At the DD-PBE0 on HSE06 geometries level, the complex formed by an indium substitutional on hafnium and a lanthanum substitutional on hafnium (In_Hf–La_Hf) in monoclinic HfO2 in P21/c, no. 14 (charge -1, spin 1/2, about C1 symmetry, nucleus: O with 1 Hf at 2.06 Å, 1 In at 2.08 Å, 1 O at 2.12 Å and 1 La at 2.35 Å, 2.12 Å from the atom with the most spin) (remark: this charge is never the stable one) shows a ¹⁷O Fermi contact term of -57.4 MHz, a ¹⁷O anisotropic HFCC A_aniso (A∥ = A_iso + 2A_aniso) of -76.1 MHz, an e²qQ/h for ¹⁷O of -7.19 MHz and a ∫(ρ↑ − ρ↓) dV over the atom's Voronoi cell of 0.462 electrons. At the r2SCAN ΔSCF on r2SCAN+rVV10 geometries level, a Cl atom (bonded to Si, and to Zr of the surface; accepting an H bond from O) of intact adsorbed Si2Cl6 on hydroxylated monoclinic ZrO2(-111) surface (4.5 bridging OH/nm²) (adsorption density 0.75 nm⁻²) (remark: not checked against measurements; partly dissociated, with a bond stretched by over 18%; a bond of the surface opens) shows a Cl 2p3/2 core-level shift (CLS) from the line of Cl bound to Si in gas-phase Si2Cl6 of -2.91 eV, a Cl 2p3/2 CLS in the initial-state approximation, relative to Cl bonded to Si in isolated Si2Cl6 molecules of -1.52 eV and a final-state contribution to the Cl 2p3/2 core-level shift relative to Cl bonded to Si in gas-phase Si2Cl6 of -1.39 eV. According to rev-vdW-DF2, the HCOOH adsorbate on Ru(0001) with an existing adlayer of 1.9 C5H4Me per nm² (supercell area of 1.59 nm²) (remark: this method missed its lab check on clean surfaces) has an E_ads (negative if bound) of -0.81 eV. At the dielectric-dependent r2SCAN hybrid on r2SCAN geometries level, substitutional Be on the Ga site at a pure-screw threading dislocation (b = c) in GaN in P63mc, no. 186 ([0001] Burgers vector, [0001] line, energetically preferred core among those found, defect–defect distance along the line 10.4 Å) (remark: the same calculation in r2SCAN missed its lab check in Si; the core shifts or is rebuilt, so it depends on the defects' spacing) shows an E_b to the dislocation (E_b > 0 attractive), E_F at midgap, q_core = +1, q_bulk = -1 of 1.91 eV. According to PBEsol on r2SCAN+rVV10 geometries, a shorted capacitor of polar (Pca21) Hf0.5Zr0.5O2 (001) between W(110) electrodes (8 cation planes thick, ordered alloy, bcc W strained to fit the film, abrupt single-domain model, polarization counted from cubic fluorite, with Sr in place of all the outermost cations and 1 O removed for each outermost cation at its top interface, polarized away from the top interface) (remark: not checked against measurements) has an electron barrier shift ΔΦ_e at the upper interface (nonstoichiometric minus stoichiometric) of -0.46 eV. According to RPBE//rev-vdW-DF2, SiH2Cl adsorbed on Ni-terminated δ-Ni2Si(100) (axes b < a < c) precovered with 2.9 CH2CHCH2 per nm² (1.05 nm² cell) (remark: the same calculation in rev-vdW-DF2 missed its lab check on clean surfaces; the layer rearranges into a higher form than its reference, and a lower one may exist) has a ΔE_f (vs. SiH4(g), HCl(g), H2(g)) of -1.00 eV and an adsorption energy difference from the bare surface (positive if weaker) of 0.93 eV. According to r²SCAN, Ir in solid solution in ZrB2 in P6/mmm, no. 191 (Δμ_i ≤ 0 and vacancy E_f ≥ 0 as the only bounds on the rich limits, no limits from other compounds) (remark: this method missed its lab check; may not be converged with the cell's size; this route is in doubt) has a Q (V_Zr mechanism, equilibrium, Zr-rich, from the most stable site) of 12.01 eV and a Q (V_Zr mechanism, equilibrium, B-rich, from the most stable site) of 6.11 eV. According to r²SCAN, an In atom (bonded to 6 O; 4.00 Å from the defect) at an O vacancy (charge 0; the missing O was bonded to 1 In, 1 Ga and 1 Zn; nearest metals Ga at 1.7 Å, Zn at 1.8 Å, Zn at 2.6 Å, In at 2.9 Å and Ga at 3.7 Å) in In-Ga-Zn oxide (amorphous, 2:1:2 metal atomic ratio) (remark: not checked against measurements; a learned potential made the glass; with the core hole its sign may differ) has a ΔE_B(In 1s, initial state) with respect to the pristine-film In average of 0.39 eV and an initial-state In 1s core-level binding energy shift relative to the same atom in the defect-free structure of 0.10 eV. According to r²SCAN, the complex formed by a silicon substitutional on yttrium and an oxygen vacancy (Si_Y–V_O) in C-type Y2O3 (charge +2, C1 symmetry, local vibrational mode: the 2nd highest of 4) has a proportion of the vibrational mode's kinetic energy localised on the silicon of the defect of 0.44, a proportion of the vibrational mode's kinetic energy carried by an O neighbour 1.68 Å away from the Si of the defect (greater share of 2 such neighbours) of 0.23, a proportion of the vibrational mode's kinetic energy carried by an O neighbour 1.68 Å away from the Si of the defect (lesser share of 2 such neighbours) of 0.21, a proportion of the vibrational mode's kinetic energy carried by an O neighbour 1.69 Å away from the Si of the defect (greater share of 2 such neighbours) of 0.04, a proportion of the vibrational mode's kinetic energy carried by an O neighbour 1.69 Å away from the Si of the defect (lesser share of 2 such neighbours) of 0.02 and a displacement angle θ relative to ⟨111⟩ (defect Si) of 17 deg. According to RPBE on r2SCAN geometries, Nb on Ta's site in amorphous Ta4N (mean over sites) (remark: not checked against measurements; a learned potential made the glass; sites were chosen for an easy hop of the host's atom) has an E_b(solute–V_Ta), neighbouring pair, positive for attraction of 0.04 eV, a ΔE‡ for the hop into a neighboring Ta vacancy of 0.63 eV and a difference in vacancy-mediated diffusion activation energy from Ta self-diffusion, taken as barrier difference less vacancy binding energy of -0.17 eV. According to PBEsol, the band of the umbrella of CH3 bonded to Si (one mode per cell) at the reacting site after the step SiH3CH3(g) → SiH3* + CH3* (at two bonded surface atoms (bare Si and bare Si)) on Si(110) surface with all other sites capped by H (1.3 nm² surface cell) (remark: not checked against measurements; the product may have lower forms) has an I_IR per cell (E ⊥ surface) of 5.7 km/mol. According to HSE06 on r2SCAN geometries, an O atom (bonded to 3 Ga; 2.64 Å from the defect) at an O vacancy with one H 3.0 Å away (charge -1; as H on metal; the missing O was bonded to 3 Ga; the metals nearest to the vacant site are Ga at 1.5 Å, Ga at 1.8 Å, Ga at 2.3 Å, Ga at 3.2 Å and Ga at 3.5 Å) in amorphous Ga2O3 (remark: such values missed their lab check; a learned potential made the glass; metals trap two of the electrons) has a NQCC C_Q for ¹⁷O of 5.56 MHz.